Calculated properties

When the Ba3Si2As4(001) surface (C2/c, #15) (slab thickness = 6.5 Å) is calculated with HISS+SOC (remark: doubtful: it includes the strain energy of another functional's geometry), the surface energy is 0.38 J m⁻².
We ran LDA on the SnAg2Ca(100) surface (Pmmn, #59) (slab thickness = 12.2 Å) and found that its work function φ is 4.02 eV.
When Ga-site Si (site 5 of 6) in Ga6NP3As2 (Pm, #6) (sublattice concentration 1/12) is calculated with SevenNet-0 (machine-learned potential), the substitutional energy is -0.29 eV.
We ran PBEsol on the (001) surface of TaNb2Si6 (C222) (6.6 Å film) and found that its work function φ is 4.15 eV.